4H-carborundum, ruthenium interstitial (Ruᵢ), 4H polytype, charge -1, spin 1/2, about C1 symmetry, nucleus: Ru with 4 C at 2.00 to 2.17 Å and 6 Si at 2.16 to 2.48 Å, part of the defect and with the most spin by HSE06 (remark: transition-metal guests' couplings missed their lab check; the orbital term is left out, and may be large) -> ¹⁰¹Ru A-tensor principal component (smallest in magnitude) 5.40 MHz, A(¹⁰¹Ru) principal component of intermediate magnitude 42.2 MHz, largest-magnitude principal value of the ¹⁰¹Ru hyperfine tensor 70.1 MHz, core-polarisation contribution to A_iso(Ru-101) 8.89 MHz